Relaxed structures from a DFT study of these cases:
- MoO2Cl2 adsorbed on a full inhibitor layer of butylsilane (bound by SiH3(nBu) → SiC4H11* + ½ H2; 5.6 per nm²) on bare TiN(100)
- the reaction [C4H10Si]H* + MoO2Cl2 → [C4H10Si]MoO2Cl* + HCl at a full inhibitor layer of butylsilane (bound by SiH3(nBu) → SiC4H11* + ½ H2; 5.6 per nm²) on bare TiN(100)
- the reaction MoO2Cl2 → MoO2Cl2* (between the inhibitors) at a full inhibitor layer of butylsilane (bound by SiH3(nBu) → SiC4H11* + ½ H2; 5.6 per nm²) on bare TiN(100)
- MoO2Cl2 adsorbed on a full inhibitor layer of butylsilane (bound by SiH3(nBu) → SiC4H11* + ½ H2; 5.6 per nm²), less one molecule per cell, on bare TiN(100)
- the reaction [C4H10Si]H* + MoO2Cl2 → [C4H10Si]MoO2Cl* + HCl at a full inhibitor layer of butylsilane (bound by SiH3(nBu) → SiC4H11* + ½ H2; 5.6 per nm²), less one molecule per cell, on bare TiN(100)
- the reaction MoO2Cl2 → MoO2Cl2* (between the inhibitors) at a full inhibitor layer of butylsilane (bound by SiH3(nBu) → SiC4H11* + ½ H2; 5.6 per nm²), less one molecule per cell, on bare TiN(100)

They can include metastable forms and reference structures, such as a clean host or a free molecule. Learned potentials proposed many of the starting structures, and made any amorphous part.

A slab (C40Cl2H110MoN80O2Si10Ti80), relaxed in r2SCAN+rVV10 with the first 80 atoms held:
325
Lattice="13.3585 0 0 0 13.3585 0 0 0 32.5" pbc="T T F"
N 0 0 6
N 6.679 0 6
Ti 4.676 0.668 6
Ti 11.355 0.668 6
N 2.672 1.336 6
N 9.351 1.336 6
Ti 0.668 2.004 6
Ti 7.347 2.004 6
N 5.343 2.672 6
N 12.023 2.672 6
Ti 3.34 3.34 6
Ti 10.019 3.34 6
N 1.336 4.008 6
N 8.015 4.008 6
Ti 6.011 4.676 6
Ti 12.691 4.676 6
N 4.008 5.343 6
N 10.687 5.343 6
Ti 2.004 6.011 6
Ti 8.683 6.011 6
N 0 6.679 6
N 6.679 6.679 6
Ti 4.676 7.347 6
Ti 11.355 7.347 6
N 2.672 8.015 6
N 9.351 8.015 6
Ti 0.668 8.683 6
Ti 7.347 8.683 6
N 5.343 9.351 6
N 12.023 9.351 6
Ti 3.34 10.019 6
Ti 10.019 10.019 6
N 1.336 10.687 6
N 8.015 10.687 6
Ti 6.011 11.355 6
Ti 12.691 11.355 6
N 4.008 12.023 6
N 10.687 12.023 6
Ti 2.004 12.691 6
Ti 8.683 12.691 6
Ti 0 0 8.112
Ti 6.679 0 8.112
N 4.676 0.668 8.112
N 11.355 0.668 8.112
Ti 2.672 1.336 8.112
Ti 9.351 1.336 8.112
N 0.668 2.004 8.112
N 7.347 2.004 8.112
Ti 5.343 2.672 8.112
Ti 12.023 2.672 8.112
N 3.34 3.34 8.112
N 10.019 3.34 8.112
Ti 1.336 4.008 8.112
Ti 8.015 4.008 8.112
N 6.011 4.676 8.112
N 12.691 4.676 8.112
Ti 4.008 5.343 8.112
Ti 10.687 5.343 8.112
N 2.004 6.011 8.112
N 8.683 6.011 8.112
Ti 0 6.679 8.112
Ti 6.679 6.679 8.112
N 4.676 7.347 8.112
N 11.355 7.347 8.112
Ti 2.672 8.015 8.112
Ti 9.351 8.015 8.112
N 0.668 8.683 8.112
N 7.347 8.683 8.112
Ti 5.343 9.351 8.112
Ti 12.023 9.351 8.112
N 3.34 10.019 8.112
N 10.019 10.019 8.112
Ti 1.336 10.687 8.112
Ti 8.015 10.687 8.112
N 6.011 11.355 8.112
N 12.691 11.355 8.112
Ti 4.008 12.023 8.112
Ti 10.687 12.023 8.112
N 2.004 12.691 8.112
N 8.683 12.691 8.112
N 6.676 0.011 10.245
Ti 4.67 0.676 10.24
Ti 11.356 0.679 10.243
N 2.668 1.347 10.245
Ti 0.663 2.012 10.24
Ti 7.348 2.014 10.243
N 12.019 2.683 10.245
Ti 3.34 3.35 10.243
Ti 10.013 3.348 10.239
N 8.012 4.018 10.245
Ti 6.006 4.684 10.24
Ti 12.691 4.686 10.242
N 4.004 5.354 10.245
Ti 1.998 6.02 10.239
Ti 8.683 6.022 10.242
N 13.355 6.69 10.244
Ti 4.676 7.358 10.243
Ti 11.349 7.356 10.239
N 9.347 8.026 10.244
Ti 0.669 8.694 10.242
Ti 7.341 8.691 10.239
N 5.34 9.362 10.245
Ti 3.334 10.027 10.24
Ti 10.02 10.03 10.242
N 1.332 10.698 10.245
Ti 6.012 11.365 10.242
Ti 12.685 11.363 10.24
N 10.683 12.034 10.245
Ti 2.005 12.701 10.243
Ti 8.678 12.699 10.239
N 0.001 0.002 10.255
N 9.352 1.338 10.254
N 5.344 2.673 10.256
N 1.337 4.009 10.255
N 10.687 5.345 10.255
N 6.68 6.681 10.255
N 2.672 8.017 10.255
N 12.023 9.353 10.255
N 8.016 10.689 10.255
N 4.008 12.024 10.256
Ti 6.667 0.022 12.324
N 4.645 0.658 12.314
N 11.383 0.691 12.325
Ti 2.659 1.357 12.323
N 0.637 1.994 12.314
N 7.375 2.027 12.326
Ti 12.01 2.694 12.323
N 9.988 3.33 12.313
N 3.368 3.362 12.326
Ti 8.002 4.03 12.324
N 5.981 4.665 12.314
N 12.719 4.699 12.326
Ti 3.995 5.365 12.323
N 1.973 6.001 12.313
N 8.71 6.034 12.325
Ti 13.346 6.701 12.322
N 11.324 7.337 12.312
N 4.703 7.37 12.325
Ti 9.338 8.036 12.321
N 0.696 8.706 12.326
N 7.316 8.672 12.312
Ti 5.331 9.372 12.323
N 3.309 10.009 12.314
N 10.047 10.042 12.325
Ti 1.324 10.708 12.324
N 12.66 11.345 12.314
N 6.039 11.378 12.326
Ti 10.675 12.045 12.323
N 2.032 12.713 12.326
N 8.652 12.681 12.313
Ti 13.356 0.015 12.399
Ti 9.348 1.353 12.397
Ti 5.341 2.686 12.4
Ti 1.333 4.023 12.399
Ti 10.684 5.359 12.398
Ti 6.676 6.694 12.399
Ti 2.668 8.03 12.399
Ti 12.019 9.366 12.398
Ti 8.012 10.703 12.396
Ti 4.005 12.037 12.401
H 6.499 0.222 14.261
H 2.49 1.559 14.26
H 11.841 2.899 14.261
H 7.835 4.236 14.263
H 3.827 5.567 14.259
H 13.179 6.902 14.258
H 9.17 8.231 14.254
H 5.164 9.572 14.26
H 1.156 10.91 14.261
H 10.509 12.253 14.259
Si 9.764 0.19 14.747
Si 12.429 8.194 14.749
Si 8.429 9.53 14.74
Si 5.751 1.515 14.754
Si 1.744 2.853 14.751
Si 11.093 4.193 14.751
Si 7.084 5.527 14.755
Si 3.079 6.859 14.751
Si 4.417 10.864 14.756
Si 0.412 12.205 14.753
H 4.568 0.796 15.329
H 0.56 2.136 15.327
H 9.908 3.478 15.324
H 5.901 4.807 15.327
H 1.894 6.14 15.324
H 11.246 7.475 15.321
H 7.247 8.819 15.327
H 3.233 10.144 15.326
H 12.587 11.49 15.331
H 8.578 12.836 15.322
H 11.719 1.262 15.849
H 10.401 10.593 15.813
H 7.706 2.583 15.862
H 3.694 3.928 15.858
H 13.046 5.263 15.858
H 9.037 6.598 15.86
H 5.021 7.941 15.869
H 1.021 9.267 15.859
H 6.373 11.926 15.866
H 2.367 13.277 15.857
C 10.903 0.619 16.201
C 6.889 1.939 16.211
C 2.882 3.279 16.206
C 12.23 4.619 16.208
C 8.219 5.958 16.212
C 4.211 7.286 16.211
C 0.206 8.62 16.207
C 9.581 9.963 16.179
C 5.556 11.281 16.213
C 1.554 12.63 16.207
H 7.357 0.996 16.519
H 3.356 2.338 16.511
H 12.7 3.677 16.516
H 8.686 5.017 16.527
H 4.69 6.346 16.514
H 0.677 7.679 16.515
H 10.042 9.021 16.5
H 6.026 10.336 16.514
H 2.027 11.688 16.511
H 11.373 13.036 16.51
H 0.376 0.835 17.137
H 9.739 2.196 17.125
H 5.715 3.509 17.137
H 1.7 4.84 17.136
H 11.052 6.188 17.13
H 7.038 7.533 17.123
H 3.02 8.839 17.141
H 12.383 10.186 17.127
H 8.424 11.557 17.083
H 4.39 12.848 17.153
C 10.216 1.253 17.411
C 6.202 2.571 17.423
C 2.192 3.905 17.42
C 11.541 5.252 17.418
C 7.531 6.601 17.418
C 3.51 7.902 17.422
C 12.872 9.25 17.416
C 8.906 10.621 17.382
C 4.874 11.907 17.431
C 0.866 13.257 17.421
H 9.407 0.599 17.758
H 5.401 1.909 17.776
H 1.396 3.238 17.773
H 10.742 4.589 17.773
H 6.734 5.939 17.781
H 2.709 7.231 17.761
H 12.072 8.586 17.767
H 8.103 9.972 17.753
H 4.073 11.245 17.783
H 0.069 12.591 17.774
H 10.695 11.536 18.142
H 2.638 0.824 18.202
H 11.993 2.155 18.204
H 7.978 3.488 18.204
H 3.961 4.835 18.2
H 13.313 6.179 18.196
H 9.305 7.532 18.181
H 5.265 8.831 18.238
H 1.28 10.179 18.201
H 6.657 12.811 18.208
C 9.882 10.902 18.518
C 1.837 0.168 18.566
C 11.182 1.509 18.563
C 7.172 2.838 18.569
C 3.163 4.177 18.564
C 12.511 5.526 18.563
C 8.501 6.888 18.559
C 4.464 8.165 18.583
C 0.48 9.522 18.564
C 5.85 12.164 18.575
H 11.657 0.564 18.847
H 3.654 3.239 18.846
H 0.969 8.584 18.848
H 10.353 9.962 18.825
H 2.326 12.588 18.849
H 7.653 1.896 18.856
H 12.998 4.587 18.85
H 8.985 5.952 18.86
H 4.955 7.226 18.861
H 6.326 11.219 18.859
H 0.706 1.744 19.543
H 10.063 3.097 19.536
H 6.052 4.426 19.541
H 2.026 5.748 19.542
H 11.38 7.107 19.531
H 7.379 8.493 19.507
H 12.707 11.099 19.541
H 8.791 12.528 19.468
H 4.731 0.388 19.556
H 3.315 9.725 19.562
C 9.23 11.56 19.723
C 1.183 0.792 19.79
C 10.529 2.14 19.785
C 6.52 3.47 19.791
C 2.508 4.799 19.79
C 11.857 6.157 19.784
C 7.851 7.543 19.77
C 3.788 8.77 19.805
C 13.182 10.146 19.788
C 5.21 12.795 19.803
H 8.419 10.932 20.1
H 0.412 0.136 20.203
H 9.751 1.493 20.198
H 5.744 2.82 20.204
H 1.741 4.139 20.205
H 11.086 5.504 20.201
H 7.076 6.902 20.199
H 3.011 8.107 20.195
H 12.41 9.491 20.201
H 4.446 12.138 20.228
H 9.946 11.72 20.533
H 1.917 0.98 20.578
H 11.262 2.322 20.574
H 7.254 3.652 20.579
H 3.242 4.992 20.575
H 12.59 6.35 20.57
H 8.587 7.743 20.553
H 4.51 8.952 20.603
H 0.557 10.333 20.575
H 5.954 12.985 20.58
O 6.454 10.167 21.633
O 7.693 12.392 22.602
Mo 7.407 10.76 22.888
Cl 9.357 9.623 22.989
Cl 6.303 10.523 24.839

A slab (C40Cl2H110MoN80O2Si10Ti80), relaxed in r2SCAN+rVV10 with the first 80 atoms held:
325
Lattice="13.3585 0 0 0 13.3585 0 0 0 32.5" pbc="T T F"
N 0 0 6
N 6.679 0 6
Ti 4.676 0.668 6
Ti 11.355 0.668 6
N 2.672 1.336 6
N 9.351 1.336 6
Ti 0.668 2.004 6
Ti 7.347 2.004 6
N 5.343 2.672 6
N 12.023 2.672 6
Ti 3.34 3.34 6
Ti 10.019 3.34 6
N 1.336 4.008 6
N 8.015 4.008 6
Ti 6.011 4.676 6
Ti 12.691 4.676 6
N 4.008 5.343 6
N 10.687 5.343 6
Ti 2.004 6.011 6
Ti 8.683 6.011 6
N 0 6.679 6
N 6.679 6.679 6
Ti 4.676 7.347 6
Ti 11.355 7.347 6
N 2.672 8.015 6
N 9.351 8.015 6
Ti 0.668 8.683 6
Ti 7.347 8.683 6
N 5.343 9.351 6
N 12.023 9.351 6
Ti 3.34 10.019 6
Ti 10.019 10.019 6
N 1.336 10.687 6
N 8.015 10.687 6
Ti 6.011 11.355 6
Ti 12.691 11.355 6
N 4.008 12.023 6
N 10.687 12.023 6
Ti 2.004 12.691 6
Ti 8.683 12.691 6
Ti 0 0 8.112
Ti 6.679 0 8.112
N 4.676 0.668 8.112
N 11.355 0.668 8.112
Ti 2.672 1.336 8.112
Ti 9.351 1.336 8.112
N 0.668 2.004 8.112
N 7.347 2.004 8.112
Ti 5.343 2.672 8.112
Ti 12.023 2.672 8.112
N 3.34 3.34 8.112
N 10.019 3.34 8.112
Ti 1.336 4.008 8.112
Ti 8.015 4.008 8.112
N 6.011 4.676 8.112
N 12.691 4.676 8.112
Ti 4.008 5.343 8.112
Ti 10.687 5.343 8.112
N 2.004 6.011 8.112
N 8.683 6.011 8.112
Ti 0 6.679 8.112
Ti 6.679 6.679 8.112
N 4.676 7.347 8.112
N 11.355 7.347 8.112
Ti 2.672 8.015 8.112
Ti 9.351 8.015 8.112
N 0.668 8.683 8.112
N 7.347 8.683 8.112
Ti 5.343 9.351 8.112
Ti 12.023 9.351 8.112
N 3.34 10.019 8.112
N 10.019 10.019 8.112
Ti 1.336 10.687 8.112
Ti 8.015 10.687 8.112
N 6.011 11.355 8.112
N 12.691 11.355 8.112
Ti 4.008 12.023 8.112
Ti 10.687 12.023 8.112
N 2.004 12.691 8.112
N 8.683 12.691 8.112
N 6.676 0.01 10.245
Ti 4.67 0.677 10.241
Ti 11.355 0.678 10.244
N 2.668 1.346 10.245
Ti 0.663 2.013 10.241
Ti 7.347 2.014 10.243
N 12.019 2.682 10.245
Ti 3.34 3.35 10.244
Ti 10.014 3.349 10.241
N 8.012 4.018 10.245
Ti 6.006 4.684 10.241
Ti 12.691 4.686 10.243
N 4.004 5.354 10.245
Ti 1.998 6.02 10.241
Ti 8.683 6.022 10.243
N 13.355 6.69 10.245
Ti 4.675 7.357 10.244
Ti 11.349 7.356 10.241
N 9.347 8.026 10.244
Ti 0.668 8.694 10.244
Ti 7.341 8.692 10.241
N 5.34 9.361 10.245
Ti 3.334 10.028 10.241
Ti 10.019 10.029 10.244
N 1.332 10.697 10.245
Ti 6.011 11.365 10.243
Ti 12.685 11.364 10.241
N 10.683 12.033 10.245
Ti 2.004 12.701 10.244
Ti 8.678 12.7 10.241
N 0 0.003 10.256
N 9.351 1.339 10.255
N 5.343 2.674 10.257
N 1.336 4.01 10.256
N 10.687 5.346 10.256
N 6.679 6.682 10.256
N 2.672 8.018 10.256
N 12.023 9.354 10.256
N 8.015 10.689 10.256
N 4.008 12.025 10.257
Ti 6.667 0.021 12.322
N 4.645 0.657 12.315
N 11.383 0.691 12.325
Ti 2.659 1.356 12.322
N 0.637 1.993 12.315
N 7.374 2.027 12.327
Ti 12.01 2.693 12.322
N 9.988 3.33 12.314
N 3.367 3.362 12.327
Ti 8.002 4.029 12.322
N 5.98 4.665 12.315
N 12.718 4.698 12.326
Ti 3.994 5.364 12.322
N 1.973 6.001 12.314
N 8.71 6.034 12.326
Ti 13.346 6.7 12.321
N 11.324 7.337 12.314
N 4.702 7.37 12.326
Ti 9.338 8.035 12.32
N 0.695 8.706 12.326
N 7.316 8.672 12.313
Ti 5.33 9.371 12.322
N 3.309 10.008 12.315
N 10.046 10.042 12.326
Ti 1.323 10.708 12.322
N 12.66 11.345 12.315
N 6.039 11.377 12.326
Ti 10.674 12.044 12.322
N 2.031 12.713 12.327
N 8.652 12.681 12.315
Ti 13.355 0.015 12.399
Ti 9.347 1.352 12.396
Ti 5.34 2.686 12.4
Ti 1.332 4.022 12.399
Ti 10.683 5.359 12.398
Ti 6.675 6.694 12.399
Ti 2.668 8.03 12.399
Ti 12.019 9.366 12.399
Ti 8.011 10.702 12.397
Ti 4.005 12.037 12.4
H 6.499 0.227 14.263
H 2.49 1.565 14.263
H 11.842 2.907 14.263
H 7.834 4.238 14.264
H 3.826 5.572 14.262
H 13.179 6.907 14.261
H 9.168 8.235 14.256
H 5.164 9.577 14.261
H 1.155 10.915 14.263
H 10.51 12.26 14.263
Si 8.426 9.53 14.746
Si 9.767 0.197 14.752
Si 5.751 1.517 14.759
Si 1.744 2.857 14.757
Si 11.094 4.198 14.757
Si 7.085 5.528 14.759
Si 3.079 6.863 14.757
Si 12.431 8.198 14.755
Si 4.419 10.868 14.758
Si 0.411 12.207 14.758
H 4.57 0.797 15.336
H 0.562 2.139 15.338
H 9.911 3.48 15.333
H 5.903 4.808 15.336
H 1.897 6.145 15.333
H 11.25 7.478 15.332
H 7.246 8.817 15.335
H 3.236 10.15 15.335
H 12.587 11.491 15.338
H 8.586 12.843 15.337
H 10.397 10.593 15.82
H 11.717 1.286 15.852
H 7.701 2.592 15.869
H 3.696 3.932 15.865
H 13.041 5.276 15.868
H 9.034 6.605 15.866
H 5.026 7.942 15.868
H 1.021 9.275 15.868
H 6.37 11.94 15.869
H 2.363 13.28 15.867
C 10.91 0.632 16.203
C 6.89 1.94 16.216
C 2.884 3.282 16.213
C 12.231 4.623 16.215
C 8.221 5.957 16.216
C 4.216 7.29 16.214
C 0.21 8.622 16.213
C 9.579 9.961 16.186
C 5.56 11.287 16.215
C 1.551 12.629 16.214
H 7.365 0.999 16.518
H 3.36 2.341 16.518
H 12.709 3.684 16.519
H 8.695 5.017 16.526
H 4.693 6.35 16.519
H 0.686 7.682 16.517
H 10.043 9.02 16.506
H 6.037 10.345 16.513
H 2.026 11.688 16.517
H 11.392 13.053 16.507
H 0.366 0.828 17.147
H 9.731 2.193 17.135
H 1.697 4.84 17.143
H 11.039 6.177 17.144
H 7.03 7.518 17.135
H 3.026 8.846 17.142
H 12.385 10.181 17.142
H 8.407 11.545 17.087
H 5.704 3.495 17.152
H 4.379 12.84 17.158
C 10.218 1.254 17.417
C 6.2 2.56 17.433
C 2.194 3.907 17.427
C 11.539 5.246 17.429
C 7.53 6.589 17.426
C 3.521 7.912 17.427
C 12.874 9.244 17.426
C 8.905 10.619 17.39
C 4.872 11.903 17.435
C 0.862 13.252 17.429
H 9.416 0.589 17.76
H 5.407 1.889 17.786
H 1.401 3.237 17.782
H 10.748 4.574 17.785
H 6.739 5.919 17.787
H 2.726 7.242 17.777
H 12.075 8.576 17.773
H 8.116 9.961 17.774
H 4.076 11.233 17.785
H 0.068 12.582 17.784
H 10.695 11.558 18.115
H 2.629 0.83 18.208
H 11.983 2.175 18.215
H 7.966 3.496 18.212
H 3.96 4.846 18.204
H 13.301 6.193 18.204
H 9.296 7.534 18.193
H 5.282 8.85 18.217
H 1.281 10.169 18.22
H 6.643 12.825 18.218
C 9.891 10.926 18.511
C 1.833 0.168 18.573
C 11.182 1.514 18.569
C 7.172 2.832 18.576
C 3.165 4.184 18.57
C 12.509 5.528 18.571
C 8.5 6.878 18.567
C 4.485 8.188 18.576
C 0.479 9.51 18.578
C 5.843 12.168 18.581
H 11.671 0.573 18.845
H 10.371 9.995 18.831
H 7.668 1.895 18.852
H 3.66 3.249 18.853
H 13.008 4.595 18.854
H 8.994 5.945 18.859
H 4.98 7.252 18.859
H 0.968 8.571 18.859
H 6.329 11.228 18.865
H 2.328 12.591 18.853
H 8.791 12.559 19.436
H 2.025 5.754 19.547
H 7.369 8.466 19.533
H 3.338 9.753 19.55
H 4.694 0.372 19.56
H 0.698 1.738 19.555
H 10.042 3.078 19.557
H 6.034 4.395 19.567
H 11.363 7.093 19.551
H 12.709 11.086 19.56
C 9.251 11.606 19.71
C 1.178 0.787 19.8
C 10.522 2.125 19.798
C 6.518 3.444 19.807
C 2.509 4.806 19.795
C 11.852 6.147 19.798
C 7.845 7.515 19.785
C 3.823 8.805 19.8
C 13.179 10.128 19.803
C 5.189 12.787 19.808
H 8.457 10.975 20.121
H 0.41 0.127 20.212
H 9.753 1.463 20.205
H 5.754 2.78 20.219
H 1.744 4.145 20.211
H 11.09 5.483 20.214
H 7.072 6.865 20.204
H 3.056 8.142 20.209
H 12.401 9.474 20.205
H 4.436 12.118 20.233
H 9.984 11.801 20.496
H 1.912 0.975 20.587
H 11.253 2.31 20.588
H 7.253 3.633 20.593
H 3.243 5.002 20.581
H 12.586 6.345 20.582
H 8.579 7.708 20.571
H 4.554 9.004 20.586
H 0.549 10.306 20.597
H 5.927 12.992 20.587
O 6.61 10.194 21.732
Cl 9.619 9.551 22.78
Cl 8.005 12.918 22.816
Mo 7.674 10.687 22.939
O 6.963 10.329 24.415

A slab (C40H110N80Si10Ti80), relaxed in r2SCAN+rVV10 with the first 80 atoms held:
320
Lattice="13.3585 0 0 0 13.3585 0 0 0 27.5" pbc="T T F"
N 0 0 6
N 6.679 0 6
Ti 4.676 0.668 6
Ti 11.355 0.668 6
N 2.672 1.336 6
N 9.351 1.336 6
Ti 0.668 2.004 6
Ti 7.347 2.004 6
N 5.343 2.672 6
N 12.023 2.672 6
Ti 3.34 3.34 6
Ti 10.019 3.34 6
N 1.336 4.008 6
N 8.015 4.008 6
Ti 6.011 4.676 6
Ti 12.691 4.676 6
N 4.008 5.343 6
N 10.687 5.343 6
Ti 2.004 6.011 6
Ti 8.683 6.011 6
N 0 6.679 6
N 6.679 6.679 6
Ti 4.676 7.347 6
Ti 11.355 7.347 6
N 2.672 8.015 6
N 9.351 8.015 6
Ti 0.668 8.683 6
Ti 7.347 8.683 6
N 5.343 9.351 6
N 12.023 9.351 6
Ti 3.34 10.019 6
Ti 10.019 10.019 6
N 1.336 10.687 6
N 8.015 10.687 6
Ti 6.011 11.355 6
Ti 12.691 11.355 6
N 4.008 12.023 6
N 10.687 12.023 6
Ti 2.004 12.691 6
Ti 8.683 12.691 6
Ti 0 0 8.112
Ti 6.679 0 8.112
N 4.676 0.668 8.112
N 11.355 0.668 8.112
Ti 2.672 1.336 8.112
Ti 9.351 1.336 8.112
N 0.668 2.004 8.112
N 7.347 2.004 8.112
Ti 5.343 2.672 8.112
Ti 12.023 2.672 8.112
N 3.34 3.34 8.112
N 10.019 3.34 8.112
Ti 1.336 4.008 8.112
Ti 8.015 4.008 8.112
N 6.011 4.676 8.112
N 12.691 4.676 8.112
Ti 4.008 5.343 8.112
Ti 10.687 5.343 8.112
N 2.004 6.011 8.112
N 8.683 6.011 8.112
Ti 0 6.679 8.112
Ti 6.679 6.679 8.112
N 4.676 7.347 8.112
N 11.355 7.347 8.112
Ti 2.672 8.015 8.112
Ti 9.351 8.015 8.112
N 0.668 8.683 8.112
N 7.347 8.683 8.112
Ti 5.343 9.351 8.112
Ti 12.023 9.351 8.112
N 3.34 10.019 8.112
N 10.019 10.019 8.112
Ti 1.336 10.687 8.112
Ti 8.015 10.687 8.112
N 6.011 11.355 8.112
N 12.691 11.355 8.112
Ti 4.008 12.023 8.112
Ti 10.687 12.023 8.112
N 2.004 12.691 8.112
N 8.683 12.691 8.112
N 6.681 0.006 10.243
Ti 4.676 0.667 10.242
Ti 11.357 0.684 10.239
N 2.668 1.342 10.241
Ti 0.652 1.999 10.235
Ti 10.022 3.327 10.234
N 1.337 4.012 10.24
N 8.017 4.015 10.245
Ti 5.999 4.679 10.243
Ti 12.691 4.673 10.24
N 10.684 5.349 10.24
Ti 2.002 6.03 10.24
Ti 8.679 6.019 10.24
N 6.683 6.678 10.248
N 13.355 6.689 10.241
Ti 4.681 7.343 10.247
Ti 11.353 7.364 10.235
N 2.674 8.019 10.247
N 9.351 8.024 10.241
Ti 0.667 8.699 10.232
Ti 7.345 8.691 10.233
N 5.343 9.357 10.24
N 12.024 9.357 10.249
Ti 3.337 10.021 10.23
Ti 10.022 10.029 10.241
N 1.332 10.695 10.238
Ti 6.016 11.361 10.234
Ti 12.681 11.365 10.241
N 10.684 12.034 10.245
Ti 2.011 12.694 10.241
Ti 8.68 12.698 10.24
N 9.349 1.333 10.256
Ti 7.337 2.019 10.254
N 5.339 2.67 10.265
N 12.017 2.683 10.251
Ti 3.355 3.343 10.303
N 4.002 5.346 10.25
N 8.018 10.686 10.251
N 4.012 12.016 10.251
N 0.001 13.354 10.251
Ti 6.677 0 12.316
N 4.65 0.635 12.318
N 11.385 0.686 12.336
Ti 2.645 1.246 12.272
N 9.987 3.342 12.312
Ti 1.255 4.046 12.273
Ti 8.022 4.038 12.323
N 5.991 4.665 12.327
N 12.707 4.713 12.321
Ti 10.706 5.34 12.309
Ti 4.03 5.448 12.321
N 1.976 6.011 12.306
N 8.719 6.033 12.308
Ti 13.337 6.721 12.311
N 11.33 7.345 12.306
N 4.711 7.371 12.338
Ti 9.349 8.035 12.313
N 0.691 8.705 12.319
N 7.329 8.672 12.31
Ti 5.333 9.349 12.316
N 3.313 10.007 12.309
N 10.048 10.038 12.321
Ti 1.331 10.723 12.313
N 12.658 11.344 12.316
N 6.043 11.365 12.324
Ti 10.673 12.04 12.32
N 2.033 12.691 12.33
N 8.658 12.672 12.314
Ti 13.336 0.015 12.388
Ti 9.34 1.342 12.393
N 0.652 2.008 12.352
N 7.379 2.019 12.357
Ti 5.423 2.643 12.399
Ti 12.012 2.674 12.397
Ti 6.711 6.695 12.392
Ti 2.652 8.041 12.385
Ti 12.026 9.362 12.399
Ti 8.011 10.694 12.392
Ti 4.034 12 12.397
N 3.345 3.351 12.641
H 6.6 0.17 14.289
H 2.479 1.597 14.315
Si 2.844 3.083 14.315
H 1.469 3.767 14.326
H 7.875 4.261 14.27
H 10.78 5.137 14.291
H 3.806 5.617 14.252
H 13.163 6.907 14.272
H 9.189 8.261 14.257
H 5.157 9.541 14.257
H 1.15 10.913 14.257
H 10.487 12.23 14.266
Si 5.803 1.433 14.735
Si 11.358 3.739 14.725
Si 7.224 5.616 14.742
Si 3.076 6.932 14.74
Si 8.426 9.542 14.75
Si 0.43 12.225 14.718
Si 9.75 0.169 14.756
Si 12.442 8.218 14.762
Si 4.409 10.825 14.766
H 1.896 6.209 15.321
H 7.251 8.807 15.323
H 3.205 10.107 15.302
H 4.669 0.666 15.352
H 10.095 3.249 15.361
H 6.036 4.993 15.402
H 11.271 7.515 15.382
H 12.619 11.545 15.36
H 8.564 12.835 15.361
H 13.295 4.926 15.693
H 2.528 13.131 15.71
H 4.493 4.107 15.813
H 9.237 6.616 15.832
H 1.081 9.245 15.84
H 11.748 1.146 15.889
H 7.909 2.067 15.875
H 5.052 7.924 15.884
H 10.381 10.591 15.876
C 3.649 3.429 15.965
H 6.322 11.821 16.044
C 6.849 2.144 16.145
C 12.521 4.275 16.12
C 1.616 12.682 16.123
C 10.894 0.544 16.228
H 6.642 3.218 16.152
C 8.412 5.983 16.176
C 4.231 7.275 16.208
C 0.241 8.642 16.207
C 9.552 9.961 16.221
H 4.078 2.47 16.272
C 5.497 11.144 16.296
H 13.049 3.373 16.459
H 8.865 5.023 16.456
H 4.696 6.319 16.474
H 0.674 7.692 16.544
H 10.005 9.013 16.537
H 5.959 10.178 16.535
H 11.317 12.936 16.528
H 1.93 11.736 16.579
H 0.713 1.187 16.772
H 2.315 4.893 16.861
H 11.367 5.885 16.981
C 2.776 3.937 17.12
H 7.276 7.557 17.141
H 12.49 10.285 17.081
H 8.421 11.566 17.136
C 1.016 0.221 17.202
H 9.834 2.177 17.171
H 3.138 8.843 17.221
H 1.955 3.239 17.318
C 11.864 4.968 17.315
H 4.392 12.675 17.343
C 10.236 1.195 17.443
C 7.748 6.604 17.405
C 3.555 7.857 17.447
C 12.937 9.337 17.398
C 8.866 10.608 17.425
C 6.598 1.591 17.548
C 4.749 11.657 17.526
H 0.095 13.125 17.583
H 7.085 0.616 17.658
H 5.527 1.403 17.702
H 11.074 4.328 17.728
H 2.7 7.231 17.734
H 3.849 11.051 17.697
H 9.378 0.592 17.766
H 6.936 5.953 17.755
H 12.107 8.721 17.768
H 8.033 9.978 17.761
H 2.856 0.991 18.007
H 0.302 5.931 17.986
H 4.493 4.732 18.123
H 9.547 7.472 18.19
H 1.407 10.172 18.151
H 10.67 11.436 18.24
H 12.073 1.932 18.266
H 5.367 8.587 18.326
C 1.968 0.456 18.369
C 3.635 4.096 18.375
C 12.868 5.304 18.413
H 8.156 2.726 18.496
H 6.598 3.516 18.49
C 8.731 6.832 18.548
C 0.554 9.602 18.54
C 11.203 1.363 18.61
C 7.087 2.545 18.635
H 4.056 3.121 18.646
C 4.512 7.972 18.628
C 9.823 10.833 18.59
H 6.524 12.185 18.616
H 0.002 4.38 18.736
H 2.329 12.844 18.724
H 9.196 5.876 18.815
C 5.593 11.641 18.797
H 11.585 0.376 18.898
H 4.924 6.982 18.856
H 0.966 8.649 18.889
H 10.248 9.87 18.895
H 5.891 10.61 19.02
H 0.933 2.175 19.204
H 2.466 5.661 19.321
H 11.777 6.944 19.321
H 12.903 11.326 19.387
C 1.338 1.213 19.529
H 7.639 8.425 19.538
H 8.776 12.491 19.518
H 10.236 3.049 19.577
C 2.899 4.689 19.568
C 12.251 6.004 19.615
H 3.432 9.54 19.662
C 13.292 10.355 19.708
C 10.594 2.046 19.825
C 8.088 7.458 19.778
C 9.177 11.51 19.79
H 4.598 13.28 19.805
H 2.088 4.041 19.9
C 3.864 8.559 19.873
H 0.513 0.643 19.962
C 6.82 2.042 20.045
C 4.878 12.242 19.998
H 11.484 5.381 20.082
H 12.458 9.796 20.141
H 7.252 1.048 20.198
H 9.743 1.48 20.212
H 5.747 1.961 20.237
H 7.295 6.818 20.174
H 3.058 7.918 20.238
H 8.349 10.914 20.183
H 3.962 11.694 20.232
H 2.065 1.406 20.321
H 3.578 4.832 20.412
H 13.003 6.232 20.373
H 0.663 10.533 20.501
H 11.323 2.145 20.632
H 8.818 7.618 20.575
H 9.896 11.66 20.599
H 4.588 8.68 20.683
H 7.245 2.71 20.797
H 5.51 12.228 20.889
